Computed values

Compound & Symmetry & Theory & Result \\
\hline
Zr$_{2}$TiV$_{3}$N$_{8}$ & No. 8 & PET-OMat-S (machine-learned potential) & largest normal-mode wavenumber at the simulation cell's Brillouin-zone center 704.1 cm⁻¹ \\
CaMgZn$_{2}$Se$_{4}$ & No. 38 & WC & largest normal-mode wavenumber at the simulation cell's Brillouin-zone center 293.2 cm⁻¹ \\
BaSe$_{2}$ & No. 15 & DFT (PBEsol) & largest normal-mode wavenumber at the simulation cell's Brillouin-zone center 217.7 cm⁻¹ \\
Pb$_{2}$CdO$_{2}$BrCl & No. 2 & rVV10 & largest normal-mode wavenumber at the simulation cell's Brillouin-zone center 453.3 cm⁻¹; mixing energy relative to Pb$_{2}$CdO$_{2}$Cl$_{2}$ and Pb$_{2}$CdO$_{2}$Br$_{2}$ in the C2/m structure 2.052 meV atom⁻¹ \\
U$_{4}$Co$_{3}$PtSn$_{2}$ & No. 38 & SevenNet-0 (machine-learned potential) & largest normal-mode wavenumber at the simulation cell's Brillouin-zone center 169.7 cm⁻¹ \\
IrNi2Pd3 & Amm2 & PET-OMat-S (machine-learned potential) & largest normal-mode wavenumber at the simulation cell's Brillouin-zone center 226.5 cm⁻¹; mixing energy relative to IrNi$_{5}$ and IrPd$_{5}$ in the Amm2 structure 25.60 meV atom⁻¹ \\
Ta$_{4}$MoWO$_{12}$ & No. 12 & PET-OMat-S (machine-learned potential) & largest normal-mode wavenumber at the simulation cell's Brillouin-zone center 651.3 cm⁻¹ \\
TiV$_{3}$O$_{8}$ & No. 21 & CHGNet 0.3.0 (machine-learned potential) & largest normal-mode wavenumber at the simulation cell's Brillouin-zone center 695.7 cm⁻¹ \\